First-principles data

r²SCAN+rVV10 run on α-cristobalite SiO2(101) surface with 4.9 single silanol groups/nm², reaction O-Si(OEt)3* + H2 → O-SiH(OEt)2* + EtOH (co-reactant's ligand exchange; following O-H* + Si(OEt)4 → O-Si(OEt)3* + EtOH; the grafted Si is bonded to one O of the surface), cell area 1.63 nm² finished: highest occupied level of the slab (after the step, with any gaseous product gone, relative to vacuum) = -7.46 eV, lowest unoccupied level of the slab (after the step, with any gaseous product gone, relative to vacuum) = -0.93 eV, change in the cell's outward dipole (after the step, with any gaseous product gone, from the surface before the step) = 0.12 e Å